Computed values

| Formula | Case | Theory | Remark | Result |
|---|---|---|---|---|
| gas-phase ligand-exchange reaction TiHBr3 + BH3 → TiH2Br2 + BH2Br | - | PBE0-D3(BJ)//ωB97X-D3(BJ) | not checked against measurements | ΔH_r(T = 298 K) 107.8 kJ/mol |
| homogeneous gas-phase protolytic reaction between Ti(CH3O)Cl3 and CH3OH producing Ti(CH3O)2Cl2 and HCl | - | ωB97M-V//ωB97X-D3(BJ) | this method missed its lab check on transition metals' reaction enthalpies | ΔH_r(T = 298 K) -2.8 kJ/mol; reaction Gibbs energy Δ_rG at 100 °C and 1 bar 1.2 kJ/mol; reaction Gibbs energy Δ_rG at 200 °C and 1 bar 2.9 kJ/mol; reaction Gibbs energy Δ_rG at 300 °C and 1 bar 4.5 kJ/mol; reaction Gibbs energy Δ_rG at 400 °C and 1 bar 6.1 kJ/mol |
| gas-phase ligand-exchange reaction PtF6 + Al(CH3)2Cl → PtClF5 + Al(CH3)2F | - | PBE0-D3(BJ)//ωB97X-D3(BJ) | not checked against measurements; strong spin-orbit coupling is left out | ΔH_r(T = 298 K) -99.9 kJ/mol |
| gas-phase ligand exchange Rh(acac)(cod) + SiH(CH3)3 → RhH(cod) + Si(CH3)3(OC(CH3)(CHC(CH3)(O))) | acac: acetylacetonate, cod: 1,5-cyclooctadiene | PW6B95-D3(BJ)//ωB97X-D3(BJ) | not checked against measurements | ΔH_r(T = 298 K) 125.5 kJ/mol |
| the gas-phase ligand exchange Rh(hfac)(CO)2 + AlCl3 → RhCl(CO)2 + Al(hfac)Cl2 | hfac: hexafluoroacetylacetonate | PBE0-D3(BJ)//ωB97X-D3(BJ) | not checked against measurements | ΔH_r(T = 298 K) -28.0 kJ/mol |
| gas-phase abstraction Mo((CH3)3CN)2Cl2 + OH → Mo(CH3C(CH2)(CH3)N)((CH3)3CN)Cl2 + H2O | - | PW6B95-D3(BJ)//ωB97X-D3(BJ) | the same calculation in ωB97M-V missed its lab check on transition metals' reaction enthalpies; a species has a lower, rearranged form | ΔH_r(T = 298 K) -61.1 kJ/mol |
| the gas-phase abstraction SiBr4 + GeH3 → SiBr3 + GeH3Br | - | PW6B95-D3(BJ)//ωB97X-D3(BJ) | - | ΔH_r(T = 298 K) 10.5 kJ/mol |
| gas-phase protolysis MoH(CH3O)Cp2 + CH3OH → Mo(CH3O)2Cp2 + H2 | - | r²SCAN-D4//ωB97X-D3(BJ) | the same calculation in ωB97M-V missed its lab check on transition metals' reaction enthalpies | ΔH_r(T = 298 K) -0.2 kJ/mol |
| homogeneous gas-phase protolytic reaction between Rh(NH2)2F4 and NH3 producing Rh(NH2)3F3 and HF | - | PW6B95-D3(BJ)//ωB97X-D3(BJ) | the same calculation in ωB97M-V missed its lab check on transition metals' reaction enthalpies; spin-contaminated | ΔH_r(T = 298 K) -32.8 kJ/mol |
| the gas-phase protolysis MoHCp(CO)3 + N2H4 → Mo(NH2NH)Cp(CO)3 + H2 | - | ωB97M-V//ωB97X-D3(BJ) | this method missed its lab check on transition metals' reaction enthalpies | ΔH_r(T = 298 K) 79.2 kJ/mol; reaction Gibbs energy Δ_rG at 100 °C and 1 bar 96.3 kJ/mol; reaction Gibbs energy Δ_rG at 200 °C and 1 bar 100.5 kJ/mol; reaction Gibbs energy Δ_rG at 300 °C and 1 bar 104.3 kJ/mol; reaction Gibbs energy Δ_rG at 400 °C and 1 bar 107.9 kJ/mol |
| gas-phase ligand-exchange reaction SiH2ClCH3 + BH3 → SiH3Cl + BH2CH3 | - | PW6B95-D3(BJ)//ωB97X-D3(BJ) | not checked against measurements | ΔH_r(T = 298 K) -5.9 kJ/mol |
| the gas-phase protolysis W(NH2)2F4 + NH3 → W(NH2)3F3 + HF | - | ωB97M-V//ωB97X-D3(BJ) | this method missed its lab check on transition metals' reaction enthalpies | ΔH_r(T = 298 K) 46.8 kJ/mol; reaction Gibbs energy Δ_rG at 100 °C and 1 bar 53.3 kJ/mol; reaction Gibbs energy Δ_rG at 200 °C and 1 bar 54.6 kJ/mol; reaction Gibbs energy Δ_rG at 300 °C and 1 bar 55.7 kJ/mol; reaction Gibbs energy Δ_rG at 400 °C and 1 bar 56.6 kJ/mol |
| the gas-phase ligand exchange IrCl3 + AlI3 → IrCl2I + AlClI2 | - | PBE0-D3(BJ)//ωB97X-D3(BJ) | not checked against measurements; strong spin-orbit coupling is left out | ΔH_r(T = 298 K) -62.3 kJ/mol |
| gas-phase ligand exchange Rh(EtCp)(CO)2 + Al(CH3)3 → Rh(CH3)(CO)2 + Al(EtCp)(CH3)2 | - | PBE0-D3(BJ)//ωB97X-D3(BJ) | not checked against measurements | ΔH_r(T = 298 K) 149.2 kJ/mol |
| gas-phase ligand-exchange reaction IrCl(CO)3 + Si2H6 → IrH(CO)3 + SiH3SiH2Cl | - | r²SCAN-D4//ωB97X-D3(BJ) | not checked against measurements | ΔH_r(T = 298 K) -16.8 kJ/mol |
| gas-phase ligand-exchange reaction Co(CH2CHCH2)(CO)3 + AlI3 → CoI(CO)3 + Al(CH2CHCH2)I2 | - | ωB97M-V//ωB97X-D3(BJ) | not checked against measurements | ΔH_r(T = 298 K) 14.5 kJ/mol; reaction Gibbs energy Δ_rG at 100 °C and 1 bar -7.4 kJ/mol; reaction Gibbs energy Δ_rG at 200 °C and 1 bar -12.9 kJ/mol; reaction Gibbs energy Δ_rG at 300 °C and 1 bar -18.4 kJ/mol; reaction Gibbs energy Δ_rG at 400 °C and 1 bar -23.9 kJ/mol |
| gas-phase insertion reaction of SiF2 with Si(CH3)4 giving CH3Si(CH3)2SiF2CH3 | - | PW6B95-D3(BJ)//ωB97X-D3(BJ) | - | ΔH_r(T = 298 K) -133.7 kJ/mol |
| gas-phase ligand-exchange reaction Ti(CH3)2Cl2 + Al(CH3)3 → Ti(CH3)3Cl + Al(CH3)2Cl | - | r²SCAN-D4//ωB97X-D3(BJ) | not checked against measurements | ΔH_r(T = 298 K) 21.9 kJ/mol |
| gas-phase protolysis Ru(Me-amd)2(CO)2 + HN(CH3)2 → Ru(N(CH3)2)(Me-amd)(CO)2 + HMe-amd | HMe-amd: N,N'-dimethylacetamidine, Me-amd: N,N'-dimethylacetamidinate | PBE0-D3(BJ)//ωB97X-D3(BJ) (ωB97X-V for some structures) | the same calculation in ωB97M-V missed its lab check on transition metals' reaction enthalpies | ΔH_r(T = 298 K) 107.7 kJ/mol |
| homogeneous gas-phase protolytic reaction between SnH2(CH3)2 and H2 producing SnH3(CH3) and CH4 | - | PW6B95-D3(BJ)//ωB97X-D3(BJ) | - | ΔH_r(T = 298 K) -36.5 kJ/mol |
| the gas-phase silylation ScCl3 + Si2Cl6 → Sc(SiCl3)Cl2 + SiCl4 | - | PW6B95-D3(BJ)//ωB97X-D3(BJ) | not checked against measurements; an atom bridges the metal and another atom in the product | ΔH_r(T = 298 K) 53.5 kJ/mol |
| homogeneous gas-phase protolytic reaction between GeCl4 and HN(CH3)2 producing GeCl3N(CH3)2 and HCl | - | PW6B95-D3(BJ)//ωB97X-D3(BJ) | - | ΔH_r(T = 298 K) 32.8 kJ/mol |
| homogeneous gas-phase protolytic reaction between SiHCl2OCH3 and CH3OH producing SiCl2(OCH3)2 and H2 | - | PW6B95-D3(BJ)//ωB97X-D3(BJ) | - | ΔH_r(T = 298 K) -104.7 kJ/mol |
| homogeneous gas-phase protolytic reaction between W(OH)Cl5 and H2O producing W(OH)2Cl4 and HCl | - | PBE0-D3(BJ)//ωB97X-D3(BJ) | the same calculation in ωB97M-V missed its lab check on transition metals' reaction enthalpies | ΔH_r(T = 298 K) -19.2 kJ/mol |
| gas-phase abstraction reaction of Ta(CH3)3Cl2 with GeH3 to give Ta(CH3)3Cl and GeH3Cl | - | r²SCAN-D4//ωB97X-D3(BJ) | the same calculation in ωB97M-V missed its lab check on transition metals' reaction enthalpies; strong spin-orbit coupling is left out | ΔH_r(T = 298 K) 29.2 kJ/mol |
| gas-phase ligand exchange Ni(CH2CHCH2)Cp + Al(N(CH3)2)3 → Ni(N(CH3)2)Cp + Al(CH2CHCH2)(N(CH3)2)2 | - | PBE0-D3(BJ)//ωB97X-D3(BJ) | not checked against measurements | ΔH_r(T = 298 K) 106.8 kJ/mol |
| the gas-phase reaction Mo(N(CH3)2)4 + cyclo[NHSiH2NHSiH2] → Mo(cyclo[NSiH2NHSiH2])(N(CH3)2)3 + HN(CH3)2 | second reactant: a molecular model of a silazane ring of two Si; surface modeled: silicon nitride | r²SCAN-D4//ωB97X-D3(BJ) | not checked against measurements; a structure keeps a stray imaginary mode | ΔH_r(T = 298 K) 0.9 kJ/mol |
| IrH(acac)(CH3) formation from Ir(acac) and CH4 via gas-phase oxidative addition | acac: acetylacetonate | PBE0-D3(BJ)//ωB97X-D3(BJ) | the same calculation in ωB97M-V missed its lab check on transition metals' reaction enthalpies | ΔH_r(T = 298 K) -142.2 kJ/mol |
| gas-phase protolysis Ru(CH3)Cp(CO)2 + HBr → RuCpBr(CO)2 + CH4 | - | PBE0-D3(BJ)//ωB97X-D3(BJ) | the same calculation in ωB97M-V missed its lab check on transition metals' reaction enthalpies | ΔH_r(T = 298 K) -124.5 kJ/mol |
| the gas-phase abstraction Co(EtCp)2 + CH3 → Co(cyclo[C(CH2CH2)CHCHCHCH])(EtCp) + CH4 | - | PW6B95-D3(BJ)//ωB97X-D3(BJ) | the same calculation in ωB97M-V missed its lab check on transition metals' reaction enthalpies; a species has a lower, rearranged form | ΔH_r(T = 298 K) -20.3 kJ/mol |
| gas-phase abstraction WH2Cp2 + F → WHCp2 + HF | - | r²SCAN-D4//ωB97X-D3(BJ) | the same calculation in ωB97M-V missed its lab check on transition metals' reaction enthalpies; strong spin-orbit coupling is left out | ΔH_r(T = 298 K) -254.3 kJ/mol |
| homogeneous gas-phase protolytic reaction between In(CH3O)2Cl and CH3OH producing In(CH3O)3 and HCl | - | CCSD(T)//ωB97X-D3(BJ) | - | ΔH_r(T = 298 K) 87.5 kJ/mol |